Computed values

According to DFT-r2SCAN, Mg4HgZnTe6 [P3m1] has a formation energy per atom of -0.82 eV per atom.